Simulation summary

1. (101) surface of α-cristobalite SiO2 with 4.9 Q³ silanols/nm², band of the torsion of OH bonded to Si (one mode per cell) at the reacting site before the step O-Ru(C5H5)(CO)2* + H2O → O-Ru(OH)(CO)2* + CpH (earlier: RuCpEt(CO)2 binds at O-H and loses Et as C2H6), supercell cross-section 1.6 nm²: rev-vdW-DF2 (remark: not checked against measurements; less sure, as it couples to atoms that were held) infrared intensity I⊥ (per cell, field perpendicular to the surface plane) 5.1 km/mol